A vacancy neighboring a substitutional nitrogen impurity in C (No. 227) (charge 0, spin 1/2, about Cs symmetry, nucleus: C with 3 C at 1.49 to 1.51 Å, with the most spin, mean of 2 alike) was studied in DFT-HSE06 (remark: may be spin-contaminated), where its principal ¹³C hyperfine coupling constant of smallest magnitude equals 152 MHz, its ¹³C hyperfine principal value A2 (intermediate in magnitude) equals 153 MHz, its ¹³C hyperfine principal value Azz (largest in magnitude) equals 353 MHz and its core-polarization correction to the ¹³C Fermi-contact hyperfine coupling equals -76.6 MHz.